rock-salt CaSe [Fm-3m]
functional: PET-MAD-S 1.6 (machine-learned potential)
bulk modulus: 51 GPa
lab value: bulk modulus 51 GPa

AgLa2Zn [Pm, monoclinic]
functional: GGA-PBEsol
density of states within about 0.4 eV of the Fermi level: 1.081 states/eV per atom

C15 Co2Ti [Fd-3m, cubic]
functional: LDA
density of states within about 0.4 eV of the Fermi level: 1.395 states/eV per atom

C11b AlCr2 [I4/mmm, tetragonal], Zr incorporated on the Cr sublattice, on 1 of 18 sublattice sites
functional: PBEsol+DMFT
largest lasting moment of a d shell in the paramagnet: 0.302 μB
largest instantaneous moment of a d shell: 2.007 μB

Ru6SiV5 [Cmmm, orthorhombic], (010) surface plane, 19.0 Å thick film
functional: HSE06
work function: 4.90 eV

As3BeMgPSi2 [P1, triclinic]
functional: r²SCAN
formation energy: -0.34 eV/atom

Co3Ni2Pd [P4/mmm, tetragonal]
functional: PET-OMat-S (machine-learned potential)
volume: 11.7 Å³/atom

CaMgIn [P4/nmm], (001) surface, 16.4 Å film
functional: HSE06
remark: doubtful
density of states within about 0.2 eV of the Fermi level: 0.479 states/eV per atom

ScInAl [P-6m2], (11-20) surface, 9.3 Å film
functional: r²SCAN
remark: doubtful
density of states within about 0.2 eV of the Fermi level: 0.574 states/eV per atom

IrMg6Pd2 [P-3m1, trigonal], neutral Mg-site vacancy (next to 3 Ir, 7 Mg and 4 Pd), calculated in a cell of 36 atoms
functional: r²SCAN
density of states within about 0.4 eV of the Fermi level: 0.338 states/eV per atom

Ni5Ti, thin film exposing the (010) face, t ≈ 10 Å, outermost Ni atoms replaced with Cu
functional: GGA-PBEsol
density of states within about 0.2 eV of the Fermi level: 0.836 states/eV per atom

ScBN2 [P3m1], (11-20) surface, 4.6 Å film
functional: GGA-PBEsol
electron affinity: 1.97 eV

MoPd3Pt3 [P63/m, hexagonal], (0001) surface plane, 9.0 Å thick film
functional: r²SCAN
mean distance to the nearest neighbour: 2.686 Å
distance between the film's outermost nuclei: 6.911 Å
shortest distance between two atoms: 2.595 Å

C5Si2TiW2 [P3m1, trigonal], Sb incorporated on the Si sublattice (site 2 of 2), on 1 of 8 sublattice sites
functional: r2SCAN+SOC
remark: doubtful: it includes the strain energy of another functional's geometry
substitution energy: 2.76 eV

Ba5Bi2O2 [C2/m, monoclinic], (010) surface plane, 8.3 Å thick film
functional: HSE06
electron affinity: 2.21 eV

Cu2Ga9Y3 [C2/m, monoclinic], neutral Cu-site vacancy, relative to the pure elements, supercell of 28 atoms
functional: GGA-PBEsol
formation energy: 0.71 eV

Cd4S3Se [Cm, monoclinic]
functional: HSE06
volume: 26.4 Å³/atom

Se4TiZr [P2/m, monoclinic], Sn incorporated on the Se sublattice (next to 1 Ti and 2 Zr), on 1 of 16 sublattice sites
functional: rVV10
density of states within about 0.4 eV of the Fermi level: 0.565 states/eV per atom

Al4Pt2Rh [R-3m, rhombohedral], (10-11) surface plane, 10.8 Å thick film
functional: optB88-vdW
remark: doubtful: it includes the strain energy of another functional's geometry
surface energy: 1.77 J/m2

N3Ti4 [I4/mmm, tetragonal], (100) surface plane, 10.4 Å thick film
functional: LDA (VWN)
remark: doubtful: it includes the strain energy of another functional's geometry
surface energy: 1.94 J/m2

Ta5WMo6 [Immm]
functional: N12
density of states within about 0.4 eV of the Fermi level: 0.646 states/eV per atom

Nb5Si3 [Fmmm, orthorhombic], Bi incorporated on the Si sublattice (site 3 of 3), on 1 of 12 sublattice sites
functional: r2SCAN+SOC
density of states within about 0.4 eV of the Fermi level: 0.436 states/eV per atom

AlGaIn2P3Sb [Pm, monoclinic]
functional: LDA
mean electron effective mass: 0.09 m_e

Al5Co2Ta [I4/mmm, tetragonal], (100) surface plane, 7.8 Å thick film
functional: PET-OMat-S (machine-learned potential)
surface energy: 2.01 J/m2

AuLa3Zn2 [P4/mmm, tetragonal], (110) surface plane, 7.9 Å thick film
functional: r2SCAN+SOC
work function: 3.07 eV

CeGe2Ni2 [I4/mmm, tetragonal], (100) surface plane, 4.1 Å thick film
functional: GGA-PBEsol
mean distance to the nearest neighbour: 2.384 Å
distance between the film's outermost nuclei: 2.662 Å
shortest distance between two atoms: 2.324 Å

MnPd12Sb3 [P4/mmm, tetragonal], neutral Pd-site vacancy (site 2 of 5), relative to the pure elements, supercell of 32 atoms
functional: GGA-PBEsol
formation energy: 1.08 eV

In5Sn3 [P4/mmm], Pb substituting for Sn (site 1 of 2), 16.7% Pb
functional: LDA
density of states within about 0.4 eV of the Fermi level: 0.490 states/eV per atom

Co4Ga3Mg [R-3m, rhombohedral], Ge incorporated on the Ga sublattice (8-fold site), on 1 of 12 sublattice sites
functional: GGA-PBEsol
substitution energy: -0.01 eV

SSc3Se2 [Immm, orthorhombic], (100) surface plane, 9.4 Å thick film
functional: r2SCAN+SOC
density of states within about 0.2 eV of the Fermi level: 0.660 states/eV per atom

Ni3PtSi4 [P21/m, monoclinic]
functional: MVS
density of states within about 0.4 eV of the Fermi level: 0.272 states/eV per atom

BaCaCuO3 [C2/m], (100) surface, 6.2 Å film
functional: GGA-PBEsol
remark: doubtful
work function: 2.04 eV